Computed values

SiH3Cl adsorbed on Si-terminated tetragonal MoSi2(112) precovered with 6.5 Br per nm² (1.24 nm² cell) was studied in rev-vdW-DF2 (remark: the surface itself rearranges; the layer has a lower arrangement that the search missed), where its longest intra-adsorbate Si-H bond length equals 1.49 Å and its Si-Cl bond length of the adsorbed species equals 2.08 Å.
Si3H8 on Si-terminated TaSi2(10-12) with 3.9 preadsorbed N(CH3)2 per nm² (slab cell with a surface area of 1.53 nm²) was studied in rev-vdW-DF2 (remark: an adsorbed state may be short-lived; it may split as it lands), where its longest intra-adsorbate Si-H bond length equals 1.50 Å and its r(Si–Si) within the adsorbate equals 2.35 Å.
Si3H8 adsorbed on a silicon-terminated CoSi2(111) slab precovered with 9.0 chlorine atoms per nm² (slab cell with a surface area of 1.12 nm²) was studied in rev-vdW-DF2 (remark: the surface itself rearranges; may include a further rebuilding of the surface), where its longest intra-adsorbate Si-H bond length equals 1.50 Å and its r(Si–Si) within the adsorbate equals 2.35 Å.
Si2H6 adsorbed on Si-terminated PtSi(011) (axes b < a < c) precovered with 4.4 PF3 per nm² (slab cell with a surface area of 1.58 nm²) was studied in rev-vdW-DF2 (remark: the layer rearranges into a lower form than its reference; the search may have missed a lower arrangement of the layer), where its longest intra-adsorbate Si-H bond length equals 1.50 Å and its r(Si–Si) within the adsorbate equals 2.34 Å.
SiH4 on Si-terminated NiSi2(111) with 7.8 preadsorbed CO per nm² (slab cell with a surface area of 1.15 nm²) was studied in rev-vdW-DF2 (remark: the surface itself rearranges; the layer rearranges into a lower form than its reference; an adsorbed state may be short-lived; the layer has a lower arrangement that the search missed; the layer is metastable), where its longest intra-adsorbate Si-H bond length equals 1.50 Å.